crystal, symmetry, case, theory, remark, result
AlInWO6, P312, -1% biaxial strain in the (10-10) plane, DFT (PBEsol), -, calculated E_g 2.3 eV
Ga4NP2As, Pmm2, -, r2SCAN meta-GGA, -, D_calc 4.891 g cm⁻³; ⟨d_NN⟩ 2.175 Å; unit-cell edge length a 3.727 Å; cell parameter along the b axis 7.523 Å; c 5.204 Å; average distance from Ga to the nearest atom 2.101 Å
TaCrN, P4/nmm, on the lattice of ZrCrN, r2SCAN meta-GGA, doubtful, lowest Γ-point phonon frequency excluding acoustic modes (imaginary reported as negative) 96.98 cm^-1
Fr2LuAgI5Br, I4mm, -, PET-MAD-S 1.6 (machine-learned potential), -, average volume per atom 42 Å³/atom
BaSn2, P-3m1, -, DFT (PBEsol), without LO-TO splitting, highest optical phonon frequency at Γ 155 cm^-1
rhombohedral Sb2S2Se, R-3m, -2.25% isotropic strain within the (0001) plane, r²SCAN+rVV10, -, average volume per atom 25 Å³/atom
In4BiSb3, I4mm, -, HSE06+D3(BJ), -, calculated E_g 0.0 eV
triclinic Mo3WO12, P1, "under biaxial strain of +3% in the (001) plane, other dimensions fixed", HSE06 hybrid DFT, -, calculated direct band gap 2.921 eV; total energy per atom referenced to zero strain 11.42 meV per atom; avg. in-plane stress (+ = tension) 4.584 GPa
KRbMg2Bi2, P4mm, -, HSE06 hybrid DFT, -, D_calc 4.670 g cm⁻³; ⟨d_NN⟩ 3.238 Å; mean interatomic distance between rubidium and its 9 nearest neighbouring atoms 3.839 Å; mean interatomic distance between potassium and its 9 nearest neighbouring atoms 3.790 Å
triclinic PbClI, P-1, -, HSE06 hybrid DFT, -, calculated E_g 3.4 eV
L12 titanium trialuminide, Pm-3m, +1% isotropic strain within the (001) plane, EAM (force field), -, average volume per atom 17 Å³/atom
La2Ir2Ni, Immm, -, DFT (PBEsol), -, average volume per atom 20 Å³/atom
orthorhombic Hf3Rh6ZnGa2, Immm, -, r2SCAN meta-GGA, -, average DOS within approximately ±0.4 eV of the Fermi level 0.521 states/eV per atom; highest Γ-point phonon frequency of the simulation cell 204.4 cm^-1
triclinic CuC2N2S2, P-1, -, PBEsol+DMFT, -, largest lasting magnetic moment of any d shell in the paramagnetic regime 0.042 μ_B; maximum equal-time d-shell moment 0.428 μ_B; m*/m_band 1.010
BeCuGaS3, Cm, on the lattice of BeCuGaSe3, DFT (PBEsol), without LO-TO splitting, highest optical phonon frequency at Γ 454 cm^-1
cubic Ta3Se, Pm-3n, -, MS-PBEl, -, average volume per atom 17 Å³/atom